compound  symmetry  functional  mean distance from Nb to its 5 nearest neighbours [Å]
Nb<sub>3</sub>W<sub>3</sub>C<sub>5</sub>  Cm  DFT (r2SCAN)  2.208